DFT results

bare β-Si3N4 (0001) surface, surface N atom (bonded to 2 Si, and to Si of the adsorbate; 0.2 Å below the adsorbate-free surface's top heavy atom) beside reacted SiH3(NiPr2) (split into C6H14NSi (on N and Si), H (on Si) and 2 × H (on N)), adsorption density 0.67 nm⁻² by PBEsol ΔSCF on r2SCAN+rVV10 geometries (remark: its lab check passed, but had no case like this; the surface is metastable, as it has a lower form; other products may be lower) -> E_B(N 1s) (adsorbate-free surface E_vac = 0, calibrated to one experimental line) 402.93 eV, N 1s binding energy shift relative to the substrate peak 0.12 eV
clean TiN(100), N atom (in C6H18N3Sn; bonded to 2 C and Sn, and to Ti of the surface; one of 3 alike) of the adsorbed product of the step Sn(NMe2)4 → Sn(NMe2)3* + NMe2*, adsorption density 0.86 nm⁻² by RPBE ΔSCF on r2SCAN+rVV10 geometries (remark: its lab check passed, but had no case like this; the product may have lower forms; the hole is probably overscreened in this small cell) -> N 1s binding energy (referenced to the Fermi level, calibrated to one measured line) 399.10 eV, N 1s binding energy shift relative to the substrate peak 1.88 eV
NH2/H-terminated AlN(10-10) (one NH2 on each top-layer Al, one H on each top-layer N), surface N atom (bonded to H and Al, and to Ta of the adsorbate; accepting an H bond from N, donating an H bond to N; level with the adsorbate-free surface's top heavy atom) beside the adsorbed product of the step N-H* + N-Ta(NH2)4* → (N)2Ta(NH2)3* + NH3 (earlier: TaCl5 binds at N-H and loses Cl as HCl, then NH3 replaces the grafted group's Cl with NH2, releasing HCl (four times)), adsorption density 1.08 nm⁻² by PBEsol ΔSCF on r2SCAN+rVV10 geometries (remark: its lab check passed, but had no case like this; one NH2 had gained or lost an atom beforehand, which the equation doesn't show; the product may have lower forms) -> E_B(N 1s) (adsorbate-free surface E_vac = 0, calibrated to one experimental line) 400.76 eV, N 1s binding energy shift relative to the substrate peak -0.18 eV
aminated m-HfO2(001) surface with bridging NH2 and bridging OH coverages of 3.8 and 3.8 nm⁻², respectively, surface N atom (bonded to 2 H and Hf, and to F of the adsorbate; 1.1 Å above the adsorbate-free surface's top heavy atom) beside reacted F2 (split into F (on N) and F (on Hf)), adsorption density 0.95 nm⁻² by PBEsol ΔSCF on r2SCAN+rVV10 geometries (remark: its lab check passed, but had no case like this; the surface is metastable, as it has a lower form; other products may be lower; less sure, as electrons probably drifted into a level that the hole pulls down) -> E_B(N 1s) (adsorbate-free surface E_vac = 0, calibrated to one experimental line) 406.77 eV
clean InP(110), N atom (in C6H18N3Sn; bonded to 2 C and Sn, and to In of the surface; one of 2 alike) of reacted Sn(NMe2)4 (split into C6H18N3Sn (on In) and C2H6N (on P)), adsorption density 0.68 nm⁻² by PBEsol ΔSCF on r2SCAN+rVV10 geometries (remark: its lab check passed, but had no case like this; other products may be lower) -> E_B(N 1s) (adsorbate-free surface E_vac = 0, calibrated to one experimental line) 403.12 eV
bare Ge(100), with buckled dimers (p(2×2)), N atom (bonded to 2 C and Hf; one of 2 alike) of intact adsorbed Hf(NMe2)4, coverage 0.78 per nm² by HSE06 ΔSCF on r2SCAN+rVV10 geometries (remark: its lab check passed, but had no case like this) -> E_B(N 1s) (adsorbate-free surface E_vac = 0, calibrated to one experimental line) 403.02 eV
amorphous SiO2 surface with OH at an areal density of 4.1 nm⁻², N atom (bonded to O and Si of the surface; accepting an H bond from O) of adsorbed atomic N, adsorption density 0.69 nm⁻² by r2SCAN ΔSCF on r2SCAN+rVV10 geometries (remark: its lab check passed, but had no case like this; one small patch, and a learned potential made the glass; the surface is metastable, as it has a lower form; a bond of the surface opens; less sure, as electrons probably drifted into a level that the hole pulls down; about the mean of a spin-split line) -> E_B(N 1s) (adsorbate-free surface E_vac = 0, calibrated to one experimental line) 405.67 eV
bare Pnma-NiSi(010) (shortest cell edge along b), N atom (bonded to C and Ta) of intact adsorbed Ta(NtBu)(NEt2)3, adsorption density 0.44 nm⁻² by PBEsol ΔSCF on r2SCAN+rVV10 geometries (remark: its lab check passed, but had no case like this; the thin slab distorts; the surface is metastable, as it has a lower form; a charge-transfer final state, so the main line may lie higher) -> N 1s binding energy (referenced to the Fermi level, calibrated to one measured line) 397.42 eV
hydroxylated wurtzite ZnO(10-10), with 3.0 terminal OH, 3.0 bridging OH and 3.0 H2O per nm², N atom (in C6H18HfN3; bonded to 2 C and Hf; one of 3 alike) of the adsorbed product of the step O-H* + Hf(NMe2)4 → O-Hf(NMe2)3* + HNMe2, coverage 0.75 per nm² by PBEsol ΔSCF on r2SCAN+rVV10 geometries (remark: its lab check passed, but had no case like this; the product may have lower forms) -> E_B(N 1s) (adsorbate-free surface E_vac = 0, calibrated to one experimental line) 402.06 eV
clean GaN(10-10), surface N atom (bonded to 3 Ga, and to Si of the adsorbate; 0.1 Å above the adsorbate-free surface's top heavy atom) beside reacted SiH3(NiPr2) (split into C6H16NSi (on Ga and N) and H (on Ga)), adsorption density 1.01 nm⁻² by PBEsol ΔSCF on r2SCAN+rVV10 geometries (remark: its lab check passed, but had no case like this; other products may be lower) -> E_B(N 1s) (adsorbate-free surface E_vac = 0, calibrated to one experimental line) 402.57 eV, N 1s binding energy shift relative to the substrate peak 0.49 eV
bare Ru(0001), N atom (bonded to H and 2 C, and to Ru of the surface) of intact adsorbed HNEt2, coverage 0.99 per nm² by PBEsol ΔSCF on r2SCAN+rVV10 geometries (remark: its lab check passed, but had no case like this) -> N 1s binding energy (referenced to the Fermi level, calibrated to one measured line) 399.65 eV
(001)-oriented anatase TiO2 after surface hydroxylation (4.7 × 10¹⁴ terminal OH groups/cm²), N atom (in C9H24N3Ti; bonded to 2 C and Ti; one of 3 alike) of the adsorbed product of the step O-H* + Ti(NEtMe)4 → O-Ti(NEtMe)3* + HNEtMe, adsorption density 0.78 nm⁻² by r2SCAN ΔSCF on r2SCAN+rVV10 geometries (remark: its lab check passed, but had no case like this; the real surface's full reconstruction is left out; the product may have lower forms) -> E_B(N 1s) (adsorbate-free surface E_vac = 0, calibrated to one experimental line) 402.85 eV